CsSrSiO3(OH) (P21, No. 4), (11-1) surface by r2SCAN => E_surf 0.3 J/m2
CaRhP (110) surface (P213, No. 198) by r2SCAN => E_surf 1.2 J/m2
YNi3Si2 (21-31) surface (P6/mmm, No. 191) by r2SCAN => E_surf 1.8 J/m2
CuAgZn2 (100) surface (Fm-3m, No. 225) by r2SCAN => E_surf 1.2 J/m2
Ti2ZnAl (P4/mmm), (102) surface by r2SCAN => E_surf 1.8 J/m2
Ca5Ag3 (102) surface (I4/mcm, No. 140) by r2SCAN => E_surf 0.6 J/m2
Tl2Te3 (C2/c), (10-1) surface by r2SCAN => E_surf 0.2 J/m2
Pu3Al (100) surface (Pm-3m, No. 221) by r2SCAN => E_surf 1.2 J/m2
La2Al7 (20-21) surface (P-3m1, No. 164) by r2SCAN => E_surf 0.9 J/m2
Sr4Cu2O7 (101) surface (P21/c, No. 14) by r²SCAN+rVV10 => E_surf 1.1 J/m2
NiIr3 (110) surface (I4/mmm, No. 139) by r2SCAN => E_surf 2.8 J/m2
LiTbO2 (001) surface (Pnma, No. 62) by r2SCAN => E_surf 1.2 J/m2